| crystal | case | method | net spin on all the Cl atoms [electrons] | net spin on all the O atoms [electrons] | net spin on all the Zr atoms [electrons] |
|---|---|---|---|---|---|
| monoclinic O2Zr | (Cl(O)–O(i)) defect complex, charge state -2, total spin 1/2, O site with CN = 3 (avg. O–Zr 2.09 Å), point group ≈ C1 | DD-PBE0 on HSE06 geometries | 0.01 | 0.28 | 0.71 |